[r2SCAN+rVV10] RbGe2SiP3 [Pmc2_1, #26]: energy offset between the first and second valence bands = 0.00 eV
[r2SCAN] Ra3In4O9 [R-3m]: energy offset between the first and second valence bands = 0.00 eV
[r2SCAN] K2Sn(OH)6 (potassium stannate trihydrate) [R-3, #148]: energy offset between the first and second valence bands = 0.00 eV
[r2SCAN+rVV10] SrAu2Te2 [I41/amd]: energy offset between the first and second valence bands = 0.00 eV
[r2SCAN+rVV10] CsTlSe4 [Cm]: energy offset between the first and second valence bands = 0.24 eV
[r2SCAN] BiNbO4 (bismuth niobate) [C2/c, #15]: energy offset between the first and second valence bands = 0.24 eV
[r2SCAN] Fr2Li3GaO4 [Ibam, #72]: energy offset between the first and second valence bands = 0.00 eV
[r2SCAN+rVV10] LiBaTmCl6 [P-31c, #163]: energy offset between the first and second valence bands = 0.00 eV
[r2SCAN+rVV10] C2H9B3Cl2N4 [P-1, #2]: energy offset between the first and second valence bands = 0.01 eV
[r2SCAN+rVV10] C6H24I2N4O2 [P2_1/c, #14]: energy offset between the first and second valence bands = 0.00 eV
[r2SCAN+rVV10] Na3TlCl4 [Pmmm, #47]: energy offset between the first and second valence bands = 1.93 eV
[r2SCAN] LBO (lithium triborate): energy offset between the first and second valence bands = 0.00 eV